DFT results

Si(100)-(2×1), with one H on each dimer atom, after replacing 1.7 H per nm² by Br, 1.18 nm² cell | HSE06//r2SCAN+rVV10 (remark: r2SCAN+rVV10 missed its lab check on level shifts) | vacuum level shift relative to the unmodified surface, referenced to the electrostatic potential deep in the slab: 0.42 eV
hydroxylated m-HfO2(001) (7.6 bridging OH nm⁻²) after exchange of 5.7 OH nm⁻² for Cl, 1.05 nm² slab cell | r2SCAN+rVV10 | vacuum level shift relative to the unmodified surface, referenced to the electrostatic potential deep in the slab: 1.44 eV